Simulation summary

When SrHg (Pm-3m) is calculated with DFT (PBEsol) (remark: without LO-TO splitting), the highest zone-center phonon frequency is 90 cm⁻¹.